Calculated properties

| Compound | System | Method | Remark | Bader charge of the reacting Mo atom at the transition state [e] | Bader charge of the reacting Hf atom at the transition state [e] | Bader charge of the reacting Cl atom at the transition state [e] |
|---|---|---|---|---|---|---|
| bare Mo(110) | reaction HfCl4 → HfCl3* + Cl*, 1.12 nm² cell | r²SCAN+rVV10 | an unconfirmed saddle | -0.01 | 1.64 | -0.68 |